Calculations on Zr on Al's site next to Zr on Al's site in alpha-Al2O3 (R-3c) (charge -1, spin 1/2, about Ci symmetry, nucleus: Al with 6 O at 1.82 to 1.99 Å, 3.24 Å from the atom with the most spin, mean of 2 alike) with DD-PBE0 on HSE06 geometries yield a ²⁷Al quadrupolar coupling constant of -4.32 MHz and a Voronoi atomic spin population ρ of 0.005 electrons.

With DD-PBE0 on HSE06 geometries, we obtain for Mn on Al's site in wurtzite AlN (P63mc) (charge +2, spin 1, about C3v symmetry, nucleus: Al with 4 N at 1.89 Å, 5.02 Å from the atom with the most spin) a ²⁷Al quadrupolar coupling constant of -0.16 MHz and a Voronoi atomic spin population ρ of 0.000 electrons.